Computed values

Task: estimate the PBE+D3 result for Bi₃As₅ in #160 (under an applied pressure of 1 GPa) (remark: doubtful).
Answer: density of states within about 0.2 eV of the Fermi level 0.078 states/eV per atom

Task: estimate the PBE+D3(BJ) result for copper monoselenide in #129 (biaxial ε∥ = +2.4%, (001) plane).
Answer: lattice constant a 3.798 Å, lattice constant c 5.124 Å, density 6.403 g/cm³, mean distance to the nearest neighbour 2.428 Å, shortest distance from Cu to its first shell of neighbours 2.428 Å and longest distance from Cu to its first shell of neighbours 2.686 Å
In experiments on unstrained CuSe (klockmannite (α), P63/mmc), the density is 5.99 g/cm³.

Task: estimate the DFT-r2SCAN result for CdPbSeTe in #160 ([11-20] axis strained uniaxially by +3%).
Answer: lattice constant a 4.333 Å, lattice constant c 20.97 Å, density 7.544 g/cm³, mean distance to the nearest neighbour 2.945 Å, shortest distance from Pb to its first shell of neighbours 3.078 Å and longest distance from Pb to its first shell of neighbours 3.239 Å

Task: estimate the PET-OMat-S (machine-learned potential) result for PdTeSe in #12 ([010] axis strained uniaxially by -0.75%).
Answer: energy relative to the unstrained cell 0.345 meV/atom and uniaxial stress, positive in tension -0.619 GPa